BaCdOSe in P63mc, Cu substituting for Cd, 1 in 8 / vdW-DF2 / net spin magnetisation per cell 0.999 μB / largest local magnetic moment (spin contribution) 0.355 μB
HfYBa<sub>2</sub>O<sub>6</sub> in Fm-3m, #225, point defect Vac<sub>O</sub><sup>×</sup>, 40-atom supercell, referenced to the pure elements / PBEsol / ΔE<sub>f</sub> -0.16 eV
SnS<sub>2</sub> in I-42d, #122, point defect Bi<sub>Sn</sub>, substitution level 1/10 / HSE06 / calculated largest energy gap near the Fermi level 1.370 eV / calculated highest occupied to lowest unoccupied eigenvalue gap 0.987 eV / net spin magnetisation per cell 1 μB / largest local magnetic moment (spin contribution) 0.152 μB; vs experimental value: undoped SnS2 (P-3m1): band gap 2.17 eV
MoTiC in R3m, #160 / r2SCAN / V/N 12.7 Å^3/atom
Pt<sub>4</sub>Y<sub>3</sub>Ge<sub>4</sub> in C2/m, #12, point defect Vac<sub>Ge</sub><sup>×</sup> (3-fold site), 33-atom supercell, referenced to the pure elements / HSE06 (remark: doubtful: it includes the strain energy of another functional's geometry) / ΔE<sub>f</sub> 2.36 eV
Sn<sub>2</sub>CuPt<sub>9</sub> in P4/mmm, #123, point defect Pd<sub>Pt</sub> (site 4 of 4), substitution level 1/18 / HSE06 / N(E) within ~0.4 eV of E<sub>F</sub> 0.548 states/eV per atom
TiVCSi in Pmm2, neutral V-on-Ti antisite (12-fold site), 32-atom cell, from the pure elements / optB88-vdW (remark: doubtful: it includes the strain energy of another functional's geometry) / ΔE<sub>f</sub> 0.41 eV
In<sub>2</sub>CdGeO<sub>6</sub> in R3, #146, point defect Ne<sub>i</sub><sup>×</sup>, 40-atom supercell, referenced to the pure elements / HSE06 (remark: doubtful: it includes the strain energy of another functional's geometry) / ΔE<sub>f</sub> 2.46 eV